DFT results

Compound & Space group & System & Method & Remark & Result & measured \\
\hline
orthorhombic GeSe (germanium selenide) & Imm2 & (100) slab, 11.3 Å film & r2SCAN+rVV10 & - & theoretical E$_g$ 0.91 eV & bulk GeSe (orthorhombic, Pnma): band gap = 1.16 eV \\
monoclinic SnCdNaKS$_4$ & C2 & - & DFT (PBEsol) & doubtful: it relaxed to a cell whose proportions differ from the given one's by over 8% & median energy of optical transitions 5.569 eV & - \\
tetragonal intermetallic Ti$_3$Ru$_2$Fe & P4/mmm & point defect Mn$_{\mathrm{Ru}}$, 25% Mn & SCAN+rVV10 & doubtful: the average over energy may be far from the value at the Fermi level itself, and can even change the other way & near-Fermi-level density of states (DOS, window half-width ≈ 0.4 eV) 0.310 states/eV per atom & - \\
Cr3NbTi2N6 & P3m1 & neutral N vacancy (site 3 of 6), 48-atom cell & PBEsol+DMFT & - & maximum dynamically screened moment of a d shell in the paramagnetic state 2.646 μB; maximum instantaneous local moment of a d shell 2.981 μB & - \\
SrHfO3 & Pnma & Bi substituting for Hf, 1 in 8 & DFT (PBEsol) & doubtful & M$_{tot}$ per cell 0.107 μB; maximum site-projected spin moment 0.017 μB & - \\
monoclinic TaHf$_2$S$_5$Te & Cm & - & MS-PBEl & - & near-Fermi-level density of states (DOS, window half-width ≈ 0.2 eV) 0.324 states/eV per atom & - \\
InI2 & Pnna & (001) surface, 11.0 Å film & HSE06 hybrid DFT & - & ionization energy 6.67 eV & - \\
monoclinic vanadium boride (VB$_3$) & C2/m & (001) slab, 5.5 Å film & BLYP & - & work function Φ 4.08 eV & - \\
Au4Ag3 & Immm & - & r2SCAN+SOC & - & near-Fermi-level density of states (DOS, window half-width ≈ 0.2 eV) 0.236 states/eV per atom & - \\
monoclinic chromium rhodium telluride (CrRh$_2$Te$_4$) & C2/m & (110) slab, 7.5 Å film & DFT (PBEsol) & - & E$_{surf}$ 0.78 J/m2 & - \\
YAgSn & P63mc & (10-10) surface, 4.0 Å film & r2SCAN meta-GGA & - & near-Fermi-level density of states (DOS, window half-width ≈ 0.2 eV) 0.785 states/eV per atom & - \\
tetragonal AlSb (aluminum antimonide) & P4$_2$/mnm & (100) slab, 15.0 Å film & optPBE-vdW & - & ionization energy 5.24 eV & AlSb (phase not stated): ionisation energy = 5.22 eV (photothreshold) \\
tetragonal strontium copper oxide (Sr$_5$Cu$_2$O$_8$) & I4/mmm & point defect B$_{\mathrm{i}}^{0}$, 45-atom cell, from the pure elements & r2SCAN meta-GGA & - & energy of formation -3.58 eV & - \\
intermetallic CaRuSn & - & film with its surfaces parallel to the (100) planes, about 9 Å thick (on the ordered crystal's own axes) & rev-vdW-DF2 & - & near-Fermi-level density of states (DOS, window half-width ≈ 0.2 eV) 0.694 states/eV per atom & - \\
monoclinic Ba$_4$TeI$_4$ & C2/m & - & MACE-MPA-0 (machine-learned potential) & - & Voigt–Reuss–Hill shear modulus 4.65 GPa; Young's modulus (Voigt–Reuss–Hill average) 12.19 GPa; ν$_H$ 0.309; isotropic aggregate V$_P$ 1.940 km/s; S-wave velocity of the polycrystalline material 1.020 km/s; Θ$_D$ (elastic) 92.89 K & - \\
NaRaAgAs2 & F222 & - & DFT (PBEsol) & - & Θ$_D$ (elastic) 225.4 K & - \\
tetragonal intermetallic Zr$_4$CoGa(101) slab & P4/mcc & 6.2 Å film & r2SCAN meta-GGA & - & near-Fermi-level density of states (DOS, window half-width ≈ 0.2 eV) 1.097 states/eV per atom & - \\
tetragonal manganese iron zinc nitride (MnFe$_2$ZnN) & P4/mmm & point defect Co$_{\mathrm{Fe}}$, 1 in 12 & r2SCAN meta-GGA & doubtful & substitution energy E$_{sub}$ -0.02 eV & - \\
monoclinic Pb$_3$S$_2$Se & P2$_1$/m & - & MACE-MPA-0 (machine-learned potential) & without LO-TO splitting & top zone-centre optical mode 189 cm^-1 & - \\
cubic intermetallic YMnCo$_4$ & F$\bar{4}$3m & point defect Co$_{\mathrm{Y}}^{0}$, 24-atom cell, from the pure elements & r2SCAN+rVV10 & - & energy of formation 1.24 eV & - \\
monoclinic Sc$_6$BSe$_5$ & C2/m & point defect Br$_{\mathrm{Se}}$ (site 3 of 3), 1 in 15 & r2SCAN meta-GGA & - & a-axis lattice constant 6.609 Å; lattice constant b 11.49 Å; cell parameter along the c axis 6.619 Å; average nearest-neighbor distance at the 6-coordinate dopant site 2.908 Å; change in cell volume per atom 0.620 % & - \\
orthorhombic In$_2$ZnSe$_2$S$_2$ & Cmm2 & - & DFT (PBEsol) & - & average nearest-neighbor distance around S (CN = 3) 2.436 Å & - \\
tetragonal intermetallic Sr$_8$Ca(001) slab & I4/mmm & 5.9 Å film & HSE06 hybrid DFT & doubtful & near-Fermi-level density of states (DOS, window half-width ≈ 0.2 eV) 1.066 states/eV per atom & - \\
rhombohedral Y$_2$TeSe & R3m & point defect Te$_{\mathrm{Se}}^{0}$, 28-atom cell & DFT (PBEsol) & doubtful: the average over energy may be far from the value at the Fermi level itself, and can even change the other way & near-Fermi-level density of states (DOS, window half-width ≈ 0.4 eV) 0.345 states/eV per atom & - \\
Mo2GaC & R3m & - & HLE17 & - & near-Fermi-level density of states (DOS, window half-width ≈ 0.4 eV) 0.578 states/eV per atom & - \\
TiCu2Al4 & R3m & (11-20) surface, 5.6 Å film & r2SCAN meta-GGA & - & E$_{surf}$ 1.28 J/m2 & - \\
barium titanium nickel arsenide (BaTiNiAs$_2$) & - & film with its surfaces parallel to the (100) planes, about 12 Å thick, with Zr for the outermost Ti & HISS & - & magnetization M 0.00 μB per atom & - \\
K2AlH5 & P4/mmm & neutral Cu interstitial, 32-atom cell, from the pure elements & GAM & doubtful: it includes the strain energy of another functional's geometry & energy of formation 2.06 eV & - \\
tetragonal intermetallic TiVPt$_6$ & P4/mmm & point defect Cu$_{\mathrm{Pt}}$ (next to 8 Pt and 4 V), 1 in 24 & r2SCAN meta-GGA & - & a-axis lattice constant 3.911 Å; cell parameter along the c axis 7.784 Å; average nearest-neighbor distance at the 12-coordinate dopant site 2.743 Å; change in cell volume per atom -0.563 % & - \\
orthorhombic barium selenide (Ba$_2$Se$_3$) & Cmc2$_1$ & - & HSE06 hybrid DFT & - & theoretical maximum gap around the Fermi energy 2.308 eV; theoretical energy gap between occupied and unoccupied states 2.308 eV & - \\
CuNi2In & Cmcm & - & r2SCAN meta-GGA & - & volume 13.0 Å³/atom & - \\
trigonal intermetallic Ru$_5$Ni$_3$ & P3m1 & point defect Cu$_{\mathrm{Ru}}$ (site 2 of 5), 20% Cu & PBEsol+SOC & - & near-Fermi-level density of states (DOS, window half-width ≈ 0.4 eV) 1.272 states/eV per atom; M$_{tot}$ per cell 0.755 μB; maximum site-projected spin moment 0.398 μB; maximum absolute local orbital moment 0.044 μB & - \\